* tetragonal ZnPt5 (space group P4/mmm): r2SCAN density 19.30 g/cm³, mean distance to the nearest neighbour 2.719 Å, lattice constant a 2.776 Å, lattice constant c 11.62 Å, mean distance from the Zn site to its 12 nearest neighbours 2.700 Å
* hexagonal SnMn3 (space group P6_3/mmc): r²SCAN+rVV10 (remark: doubtful) volume 16 Å³ per atom
* orthorhombic indium arsenide (space group Cmcm): HSE06 computed band gap 0.0 eV; vs measured: InAs (F-43m): band gap 0.35 eV (298 K)
* VSiP (space group P4/nmm), on the lattice of TaSiP: GAM density of states within about 0.2 eV of the Fermi level 0.269 states/eV per atom
* trigonal Mo2NbHfN4 (space group P-3m1): PBEsol density of states within about 0.4 eV of the Fermi level 0.493 states/eV per atom
* hexagonal GaMnNbC (space group P-6m2), lattice parameters set to VMnGaC values: PBEsol density of states within about 0.2 eV of the Fermi level 0.601 states/eV per atom, spin polarisation near the Fermi level -4.60 %, largest spin moment on one atom 0.908 μB
* tetragonal PtRh6Cr (space group P4/mmm): PBEsol density of states within about 0.2 eV of the Fermi level 1.161 states/eV per atom, spin polarisation near the Fermi level 9.99 %, shear modulus (Hill average) 164.0 GPa, Young's modulus (Hill average) 412.3 GPa, elastic constant C11 443.6 GPa, elastic constant C12 217.4 GPa
* orthorhombic NiTaSi3 (space group Cmmm): r2SCAN density 7.621 g/cm³, mean distance to the nearest neighbour 2.264 Å, lattice constant a 3.821 Å, lattice constant b 20.19 Å, lattice constant c 3.660 Å, mean distance from the Ta site to its 14 nearest neighbours 2.919 Å
* TiMnFePt (space group F-43m): MACE-MPA-0 (machine-learned potential) bulk modulus 173 GPa
* tetragonal SnInNiPd (space group P4mm), uniaxially strained by -3.6% along [001], zero transverse strain: r2SCAN density of states within about 0.2 eV of the Fermi level 0.350 states/eV per atom, mean Fermi velocity 7.006 10⁵ m/s, energy relative to the unstrained cell 17.42 meV/atom, uniaxial stress, positive in tension -9.418 GPa
* hexagonal RhPbO3 (space group P6_3/mmc): MS-B86bl reflectance at 589 nm 23.66 %, refractive index at 589 nm 2.669, extinction coefficient at 589 nm 0.724, refractive index at 193 nm 1.547, extinction coefficient at 193 nm 2.249
* SnMoS4, sheet: HSEsol (remark: doubtful: the gap is so narrow that the bands may be crossed or inverted) computed band gap 0.1 eV
* PtNi2Si6 (space group I4/mmm): WC density of states within about 0.2 eV of the Fermi level 0.299 states/eV per atom
* monoclinic AlWO4 (space group C2/m): MGGAC onset of strong absorption (10 per μm) 3.568 eV, reflectance at 589 nm 18.65 %, refractive index at 589 nm 2.519, extinction coefficient at 589 nm 0.046, refractive index at 193 nm 1.575, extinction coefficient at 193 nm 0.791
* PuRh2Si2 (space group I4/mmm): PBEsol+SOC (remark: not the ground state) density of states within about 0.2 eV of the Fermi level 1.509 states/eV per atom, largest spin moment on one atom 4.532 μB, largest orbital moment on one atom, in size 2.585 μB
* cubic PdKF3 (space group Pm-3m): rSCAN volume 15 Å³ per atom